Q: What does PBE give for a sheet of copper(II) telluride?
A: The E_vac − EF is 4.50 eV.

Q: What does PBE give for a sheet of HfGe3Se6S2?
A: The E_vac − EF is 5.70 eV.

Task: estimate the r2SCAN+rVV10 result for a sheet of TaWSe4.
Answer: E_vac − EF 5.48 eV

Task: estimate the PBE result for a sheet of ZrSeTe (lattice parameters set to TiSeTe values) (remark: doubtful).
Answer: E_vac − EF 4.71 eV

Q: What does HSE06+D3(BJ) give for a sheet of ordered Sn0.5Ge0.5Te2 (remark: doubtful: this k-mesh is coarse for a metal)?
A: The E_vac − EF is 5.22 eV.

Task: estimate the PBE result for a sheet of VSnSe4.
Answer: E_vac − EF 5.37 eV

Q: What does PBEsol give for a sheet of Hf2ZrTaSe8 (uniaxially strained in-plane by +1%, normal to a shortest lattice vector, remaining dimensions unchanged)?
A: The E_vac − EF is 5.06 eV.

Task: estimate the r2SCAN result for a sheet of HfTiSe2Te2 (lattice parameters set to HfZrSe2Te2 values) (remark: doubtful).
Answer: E_vac − EF 5.01 eV

Q: What does PBEsol give for a sheet of TaSnSe4 (biaxially strained in plane by +1%)?
A: The E_vac − EF is 5.43 eV.

Task: estimate the PBEsol result for a sheet of VSTe (remark: doubtful).
Answer: E_vac − EF 4.69 eV

Task: estimate the PBEsol result for a sheet of NbWTe4 (+1% uniaxial strain along the shortest lattice vector).
Answer: E_vac − EF 5.03 eV

Task: estimate the PBE result for a sheet of WReO6 (remark: doubtful).
Answer: E_vac − EF 6.53 eV

Task: estimate the PBEsol result for a sheet of CuO.
Answer: E_vac − EF 4.97 eV

Q: What does PBEsol give for a sheet of HfSnS2Se2 (+1.5% uniaxial strain along the shortest lattice vector, other dimensions fixed) (remark: doubtful)?
A: The E_vac − EF is 5.92 eV.

Task: estimate the PBEsol+U result for a sheet of CuSn3O4 (remark: doubtful).
Answer: E_vac − EF 5.25 eV

Q: What does r2SCAN give for a sheet of tantalum(IV) sulfide?
A: The E_vac − EF is 5.06 eV.